Fr$_2$PdBr$_6$(111) (Fm$\bar{3}$m, cubic), 6.2 Å thick layer by DFT-HSE06 → computed E$_g$ (direct) 2.209 eV